First-principles data

Within PET-MAD-S 1.6 (machine-learned potential), B2 ruthenium monosilicide (-4.5% strain along [001], no Poisson relaxation) (remark: without LO-TO splitting) is found to have a highest zone-center phonon of 289 cm-1.
rhombohedral BAlNP (R3m) (biaxial ε∥ = +2%, (0001) plane) was studied in GW (G0W0 from PBE), where its computed band gap equals 1.90 eV.
Within HSE06@PBE, BC2N (P2221) is found to have a computed smallest direct gap of 3.384 eV.
monoclinic ordered BiI0.5Br0.5 (Cm) (shear strain of +1.5% between the [100] and [010] directions) was studied in PBE+D3(BJ), where its electron effective mass equals 0.23 m_e.
Within PBE, monoclinic Mo2TiN3 (P2/m) is found to have a density of 7.809 g/cm³, a mean distance to the nearest neighbour of 2.121 Å, a lattice constant a of 5.312 Å, a lattice constant b of 2.968 Å, a lattice constant c of 7.604 Å and a β of the conventional cell of 91.37 °.
HgZnTe2 (R3m) was studied in LDA, where its bulk modulus equals 49 GPa.
Within rigid-ion Morse (force field), monoclinic GeSi2O6 (C2) (ε_[001] = -1%, uniaxial) is found to have an energy relative to the unstrained cell of 0.319 meV/atom and a uniaxial stress, positive in tension of -0.753 GPa.
Within PBEsol, trigonal Sn2GeTe3 (P-3m1) (biaxial ε∥ = -2%, (0001) plane) (remark: doubtful) is found to have an energy relative to the unstrained cell of 5.271 meV/atom.
trigonal VSnSe4 (P-3m1) (ε_biax = +2.25% in the (0001) plane, all other strains zero) was studied in LDA, where its magnetic moment equals 0.19 μB/atom.
Within LAK, rhombohedral Zn2ZrTiO6 (R-3) (R-3 ordering, 100% unlike pairs) (remark: doubtful: it includes the strain energy of another functional's geometry) is found to have an energy relative to the R3 order of 5.993 meV/atom.
Within PET-OMAD-S (machine-learned potential), tetragonal NbRu2Al (P4/mmm) (shear strain of +4.5% between the [110] and [001] directions) (remark: without LO-TO splitting) is found to have a highest zone-center phonon of 381 cm-1.
Within rev-vdW-DF2, tetragonal MgPbO2 (P4mm) (in the MgSnO2 lattice) is found to have a computed smallest direct gap of 1.872 eV.
A sheet of Re2SSe3 was studied in PBEsol (remark: doubtful: the cells may differ in a second way, such as a distortion that only some of them made, so their differences needn't come from the stated change), where its density of states within about 0.2 eV of the Fermi level equals 0.228 states/eV per atom and its mean in-plane Young's modulus of the sheet equals 117.2 N/m.
An ultrathin sheet of ZrS2 (zirconium disulfide) (+1.5% uniaxial strain along the shortest lattice vector, other dimensions fixed) was studied in LDA, where its mean distance to the nearest neighbour equals 2.527 Å, its height between the outermost atoms equals 2.854 Å, its shortest distance from Zr to its first shell of neighbours equals 2.527 Å and its longest distance from Zr to its first shell of neighbours equals 2.537 Å.
triclinic Mg4SnGeSi2O12 (P1) (biaxial ε∥ = +1%, (100) plane) was studied in PBEsol, where its electron effective mass equals 0.47 m_e.
Within PET-OMat-S (machine-learned potential), trigonal WTaTe4 (P-3m1) (remark: doubtful: it includes the strain energy of another functional's geometry) is found to have a formation energy of -0.20 eV/atom.
CLYC (CLYC) was studied in PBE, where its lowest optical phonon at the zone centre (negative if imaginary) equals 43.89 cm⁻¹, its mean electronic relative permittivity equals 2.877, its long-wavelength refractive index (mean over directions) equals 1.696 and its birefringence (extraordinary less ordinary index) equals 0.000. In the lab, it shows a refractive index of 1.81 (at 305 nm).
Within r2SCAN, orthorhombic ZrTa3Si2 (Pmc21) (biaxial ε∥ = -1.5%, (001) plane) is found to have a computed band gap of 0.00 eV.
hexagonal Al3Nb3N8 (P-6) (15 GPa) was studied in vdW-DF2, where its computed band gap equals 0.44 eV.
Within LDA, tetragonal Mg2CdHg2Te5 (I-4m2) (biaxial ε∥ = +3%, (110) plane) is found to have a lattice constant a of 4.536 Å, a lattice constant c of 32.73 Å, a density of 5.933 g/cm³, a mean distance to the nearest neighbour of 2.792 Å, a shortest distance from Hg to its first shell of neighbours of 2.808 Å and a longest distance from Hg to its first shell of neighbours of 2.812 Å.
Within PBEsol, cubic SrCaFeBiO6 (F-43m) is found to have a volume of 13.1 Å³/atom.
C15 CaPd2 (Fd-3m) was studied in r2SCAN, where its lowest optical phonon at the zone centre (negative if imaginary) equals 67.43 cm⁻¹.
Within MACE-MPA-0 (machine-learned potential), trigonal AlGa2N3 (P3m1) is found to have a bulk modulus of 162 GPa.
Within PBEsol, Mg4SSe3 (R3m) is found to have a computed smallest direct gap of 2.539 eV.
cubic perovskite SZO was studied in PBEsol, where its density equals 5.347 g/cm³, its mean distance to the nearest neighbour equals 2.236 Å, its lattice constant a equals 4.130 Å and its mean distance from the Zr site to its 6 nearest neighbours equals 2.065 Å. When SrZrO3 (Pm-3m) is measured, the density is 5.48 g/cm³ (cubic, theoretical density) and a = 4.154 Å (cubic perovskite, high-temperature phase, stable above 1360 K).
Within optB86b-vdW, tetragonal Pb4AlRuTa2O12 (I4/mmm) (remark: doubtful: it includes the strain energy of another functional's geometry) is found to have a formation energy of -2.16 eV/atom.
Li3FeN2 (Ibam) (-0.5% uniaxial strain along [010]) was studied in PET-OMat-S (machine-learned potential), where its energy relative to the unstrained cell equals 0.154 meV/atom and its uniaxial stress, positive in tension equals -1.080 GPa.
trigonal ordered Ti0.5Zr0.5S2 (P3m1) was studied in PET-MAD-S 1.6+D3(BJ) (machine-learned potential) (remark: without LO-TO splitting), where its highest zone-center phonon equals 382 cm-1.
Within rSCAN, Nb5MoN6 (P-6m2) is found to have a density of states within about 0.4 eV of the Fermi level of 0.173 states/eV per atom.
Within PBEsol, monoclinic Al12As9SbP2 (Pm) is found to have a hole mass (harmonic mean over directions) of 0.249 m_e.
trigonal ordered InP0.25Sb0.75 (P3m1) (biaxial ε∥ = -0.8%, (0001) plane) was studied in LDA, where its computed band gap equals 0.00 eV.
Within PBE+D3(BJ), trigonal ordered NbS0.5Se1.5 (P3m1) is found to have a density of states within about 0.2 eV of the Fermi level of 0.867 states/eV per atom.